{"compound": "a-InGaZnO (In:Ga:Zn = 1:1:4)", "system": "O atom (bonded to 1 Ga and 3 Zn at 1.91 to 2.07 Å), undefected host, quenched structure no. 1", "method": "r2SCAN with semicore states", "remark": "such values missed their lab check; a learned potential made the glass", "¹⁷O NMR quadrupolar coupling parameter C_Q [MHz]": -1.37}
{"compound": "W", "space_group": "#229", "system": "S–vacancy complex, S coordinated by 9 W, vacancy formation energy included, S referenced to gas-phase S₂", "method": "r2SCAN+rVV10 on rescaled r2SCAN geometries", "remark": "not checked against measurements", "solution energy E_sol excluding zero-point energy [eV]": 1.88, "E_sol incl. r2SCAN ZPE [eV]": 1.89}
{"compound": "Si₃N₄/Si(111) stack", "system": "N atom (bonded to 3 Si at 1.72 to 1.79 Å; 0.0 Å from the defect's centre; 5.1 Å into the amorphous Si3N4 from the interface) at an N dangling bond (backed by three Si) (charge -1; 5.1 Å into the amorphous Si3N4 from the interface) in a stack", "method": "HSE06", "remark": "one small model of the interface", "ground-state IAO charge of N [e]": -1.11}
{"compound": "V_O + 2 F near the amorphous SiO₂/amorphous InGaZnO₄ interface, model 2", "system": "distance from interface 2 into the amorphous InGaZnO₄: 1.3 Å", "method": "HSE06", "remark": "one site in one model; shallow levels aren't counted", "stable charge state q for any E_F in the a-InGaZnO₄ gap [e]": 0.00}
{"compound": "Ir(111)-(2×2)-O (θ = 1/4, fcc sites)", "system": "C atom (bonded to 3 H and O) of intact adsorbed MeOH, surface concentration Γ = 0.98 nm⁻²", "method": "r2SCAN ΔSCF on r2SCAN+rVV10 geometries", "remark": "not checked against measurements", "core-level C 1s binding-energy shift (relative to C bonded to 3 H and O in gaseous MeOH, after adding the adsorbate-free surface's work function) [eV]": -0.76, "initial-state part of the C 1s shift (relative to C bonded to 3 H and O in gaseous MeOH, after adding the adsorbate-free surface's work function) [eV]": 1.59, "final-state (screening) part of the C 1s shift (relative to C bonded to 3 H and O in gaseous MeOH, after adding the adsorbate-free surface's work function) [eV]": -2.35}
{"compound": "a-SiC:H (42 at.% H, Si₄₀C₄₄H₆₀)", "system": "reaction Si-C + H2O → Si-OH + H-C of one molecule with one Si-C bond, at one typical 1.9 Å bond of the attacked SiC4 unit, leaving-group C attached to 2 H and 2 Si, its other bonds at 106°, 108° and 109° to this one", "method": "r2SCAN+rVV10", "remark": "the glass is a bond-switching model", "ZPE(pre-reaction complex) − ZPE(free molecule) − ZPE(empty glass) [eV]": 0.08, "zero-point correction to E_TS, with the free gas and the empty glass as reference [eV]": -0.06, "ZPVE contribution to the reaction energy ΔE_r (w.r.t. the gas-phase reactant and guest-free glass) [eV]": 0.16}
{"compound": "Ti at the coincidence-site interface formed by Ru(0001) and 3C-SiC(111) with Si termination", "system": "substituting on the most compressed Ru site, one solute atom per 0.76 nm², matched at 4:3 surface cells, rotated by 30°, SiC strained by 1.4% and 1.4%", "method": "r2SCAN", "remark": "not checked against measurements; an idealized interface, with no sites tried inside the SiC", "energy change on moving the solute from a substitutional site in bulk Ru to the segregation site [eV]": -0.01}
{"compound": "reaction in which HO₂⁻ in water oxidizes the silicon–silicon bond of the Si model cluster SiH(SiH₃)₂-SiH₃", "system": "explicit solvation by 3 extra waters, 1 molar etchant, oxidation in more than one elementary step", "method": "DLPNO-CCSD(T)/CBS//B3LYP-D4 plus ωB97M-V/SMD solvation", "remark": "this method missed its lab check", "effective activation Gibbs energy at 25 °C (maximum rise above the lowest preceding minimum, reactants included) [kJ/mol]": 36.1, "lg(k/s⁻¹) per bond from Eyring theory at 25 °C and c(etchant) = 1 mol/L": 6.5}
{"compound": "Ag on W's site in amorphous WSi2", "system": "mean over sites", "method": "r2SCAN", "remark": "a learned potential made the glass", "Ag Bader charge [e]": -0.30, "QTAIM atomic volume of Ag [Å³]": 16.5, "atomic magnetic moment of Ag [μB]": 0.0, "d_NN of Ag [Å]": 2.50}
{"compound": "L12 TiIr3", "space_group": "Pm-3m", "system": "(111) top surface, current along [10-1], single crystal with fully diffuse surfaces", "method": "r2SCAN + a Boltzmann size-effect model", "remark": "not checked against measurements; its bulk resistivity comes from a calculation that missed its lab check", "electrical resistivity at T = 295 K for a square cross-section interconnect line with 5 nm width [μΩ-cm]": 29.2, "electrical resistivity at T = 295 K for a square cross-section interconnect line with 10 nm width [μΩ-cm]": 20.9, "electrical resistivity at T = 295 K for a square cross-section interconnect line with 20 nm width [μΩ-cm]": 16.6}
{"compound": "gas-phase dissociative ionization e⁻ + BMe2(OCH2CF3) → BMe(OCH2CF3) + CH3⁺ + 2 e⁻", "method": "r2SCAN-D4//ωB97X-D3(BJ)", "remark": "not checked against measurements", "minimum energy thermochemically required for the reaction at 0 K [eV]": 14.24}
{"compound": "amorphous-phase In₂O₃", "system": "In atom (neighbours O at 2.12, 2.15, 2.30, 2.33, 2.39 and 2.54 Å; H at 1.84 Å; nearest metal In at 3.14 Å; 1.84 Å from the defect) at an O vacancy holding two H (charge 0; as two H on metals; the missing O was bonded to 4 In; nearest metals In at 2.0 Å, In at 2.2 Å, In at 2.3 Å, In at 2.6 Å and In at 3.7 Å)", "method": "r2SCAN", "remark": "such values missed their lab check, which had only other elements; a learned potential made the glass", "¹¹⁵In C_Q [MHz]": 228, "EFG asymmetry parameter η": 0.84}
{"compound": "c-BAs", "system": "Coᵢ center", "method": "r2SCAN with HSE06 band edges", "remark": "a lower state may be missing", "E_ZPL (hole capture, initial charge 0) [eV]": 0.97, "reorganization energy for hole capture by the q = 0 defect [eV]": 0.07, "full width at half maximum of the emission band at 300 K for hole capture at charge 0 [eV]": 0.14}
{"compound": "β-Ga₂O₃", "space_group": "#12", "system": "Gaᵢ center, ground-state configuration in each charge state", "method": "HSE06", "remark": "not checked against measurements", "change in defect formation energy at -1.5% volumetric strain under hydrostatic deformation, charge state +3, Fermi level at the VBM [meV]": 286, "change in defect formation energy at +1.5% volumetric strain under hydrostatic deformation, charge state +3, Fermi level at the VBM [meV]": -286, "formation energy at -2% (001) biaxial strain relative to the unstrained crystal, charge state +3, Fermi level at the valence band maximum [meV]": 448, "formation energy at +2% (001) biaxial strain relative to the unstrained crystal, charge state +3, Fermi level at the valence band maximum [meV]": -202, "ΔE_f (q = +3, E_F = E_VBM) at -1% strain under uniaxial stress along [100] [meV]": 68, "ΔE_f (q = +3, E_F = E_VBM) at +1% strain under uniaxial stress along [100] [meV]": -74}
{"compound": "gas-phase dissociative electron attachment e⁻ + Hf(OEt)2 → Hf(OEt) + OEt⁻", "method": "CCSD(T)//ωB97X-D3(BJ)", "remark": "not checked against measurements", "minimum energy thermochemically required for the reaction at 0 K [eV]": 3.63}
{"compound": "gas-phase dissociative electron attachment e⁻ + TiCl3(OiPr) → TiCl2(OiPr) + Cl⁻", "method": "r2SCAN-D4//ωB97X-D3(BJ)", "remark": "not checked against measurements", "minimum energy thermochemically required for the reaction at 0 K [eV]": 0.74}
{"compound": "gas-phase dissociation Nb(NEt2)3 → Nb(NEt2)2 + NEt2", "method": "PBE0-D3(BJ)//ωB97X-D3(BJ)", "remark": "not checked against measurements", "bond dissociation energy D_0 [eV]": 3.12}
{"compound": "noncentrosymmetric orthorhombic Pca2₁ polymorph of HfO₂", "system": "lattice-matched to the polar phase's (011) plane under +1% biaxial strain, in its own preferred orientation by energy", "method": "r2SCAN+rVV10", "Bader charge of Hf (average) [e]": 2.73, "Bader charge of O (average) [e]": -1.37}
{"compound": "gaseous BCl(NMe3)", "system": "name: chloro(trimethylamine)boron", "method": "B2GP-PLYP-D3(BJ)//ωB97X-D3(BJ)", "remark": "not checked against measurements", "IP_vert [eV]": 6.59, "adiabatic IE [eV]": 5.83}
{"compound": "bare Mo(110)", "system": "surface Mo atom (bonded to H and 10 Mo, and to Si of the adsorbate; level with the adsorbate-free surface's top heavy atom; one of 4 alike) beside the adsorbed product of the step Si2H6 → SiH3* + SiH3*, coverage 0.89 per nm²", "method": "r2SCAN on r2SCAN+rVV10 geometries", "remark": "the product may have lower forms", "Mo Bader charge (ground state) [e]": 0.12, "net Bader charge of the core-ionized molybdenum atom, core-hole charge included [e]": -0.36}
{"compound": "α-cristobalite SiO2(101) with 4.9 single silanols per nm²", "system": "Hf atom (in C6H20HfN3O3Zr; bonded to 3 O, and to 2 O of the surface) of the adsorbed product of the step Hf-O-H* + Zr(NMe2)4 → Hf-O-Zr(NMe2)3* + HNMe2 (earlier: HfCl4 binds at O-H and loses Cl as HCl, then H2O replaces the grafted group's Cl with OH, releasing HCl (three times)), coverage 0.61 per nm²", "method": "HSE06 ΔSCF on r2SCAN+rVV10 geometries", "remark": "its lab check passed, but had no case like this; its calibration, in a metal, may not carry over; the product may have lower forms; less sure, as electrons probably drifted into a level that the hole pulls down; less sure for a transition metal in a compound", "Hf 4f7/2 XPS binding energy referred to the vacuum level of the surface before adsorption and calibrated to a single measured peak [eV]": 22.46}
{"compound": "Hf₀.₅Zr₀.₅O₂:Te (Pca2₁, Te on 3.12% of cation sites)", "system": "zero pressure, single Zr₁₆Hf₁₅TeO₆₄ SQS realization, lowest switching path found with all atoms free to move independently, 32 f.u.", "method": "r2SCAN+rVV10", "remark": "not checked against measurements", "ΔE_sw (switching barrier) [meV per formula unit]": 58.1}
{"compound": "cubic Y₂O₃", "system": "Oᵢ center, charge -1, spin 1/2, about C1 symmetry, nucleus: Y with 6 O at 2.24 to 2.30 Å, 4.21 Å from the atom with the most spin", "method": "PBEsol on HSE06 geometries", "remark": "this charge is never the stable one", "integrated spin magnetization in the atom's Voronoi volume [electrons]": 0.005}
{"compound": "a 5-atom Rh cluster on Si(111), with one CH3 on each top Si atom", "system": "lowest form found, unreacted with the surface", "method": "PBEsol", "remark": "the same calculation in r2SCAN+rVV10 missed its lab check; may include a change of the surface itself; an atom lies within the surface; includes the cost of raising sunken adatoms to the surface; rests on an intact structure that is metastable against reacting with the surface", "ΔE for detaching one adatom to infinite separation on the surface [eV]": 0.01}